Calculated properties

The (221) facet of cubic TlLa<sub>3</sub>O (Pm-3m) was studied in r2SCAN+rVV10, where its surface energy σ equals 1.2 J m-2.
rhombohedral Sr<sub>6</sub>YRhB<sub>6</sub>O<sub>18</sub> (R-3) was studied in DD-r2SCANH with spin-orbit coupling, where its DD-r2SCANH minimum direct gap minus fundamental gap equals 0.00 eV.